Simulation summary

| crystal | system | method | remark | ionization energy [eV] |
|---|---|---|---|---|
| GeBi2STe3 | sheet | GGA-PBE | doubtful | 4.46 |
| GeInSbTe4 | ultrathin sheet, on the lattice of GeBiSbTe4 | GGA-PBEsol | doubtful | 5.00 |
| In8Te2Se5S | sheet | GGA-PBEsol | - | 5.81 |
| ZrS2 | ultrathin sheet | GGA-PBEsol | - | 6.85 |
| As2Se3 | ultrathin sheet, on the lattice of Sb2Se3 | HSE06@PBE | - | 5.78 |
| WTe2 | ultrathin sheet, +0.5% biaxial strain in its plane | HSEsol | doubtful: the step to a band edge, which was taken from another method's bands, may not hold here | 5.12 |
| ordered W0.5Mo0.5O2 | ultrathin sheet | HSE06@PBE | - | 6.85 |
| ordered Hf0.5Ti0.5S3 | ultrathin sheet, -1% biaxial strain in its plane | GGA-PBEsol | doubtful | 5.63 |
| PtTe2 | ultrathin sheet | LDA | - | 4.93 |
| SnPtSe4 | ultrathin sheet | GGA-PBEsol | - | 5.45 |
| ordered In0.75Ga0.25Se0.75S0.25 | ultrathin sheet | HSE06@PBE | - | 6.45 |
| In6TeSSe4 | ultrathin sheet, +0.8% uniaxial strain in its plane, at right angles to a shortest lattice vector | PBE+rVV10L | doubtful | 5.81 |